Q: What does GGA-PBEsol give for TlErS2 (space group P63/mmc)?
A: The calculated E_gap is 0.00 eV.

Task: estimate the HSE06 result for rhombohedral Hg2Mg2SeTe3 (space group R3m).
Answer: calculated E_gap 0.41 eV